Computed values

Formula  Space group  Functional  Formation enthalpy [eV atom⁻¹]
Zr3MnCo2O (zirconium manganese cobalt oxide)  Fd-3m  r²SCAN  -0.98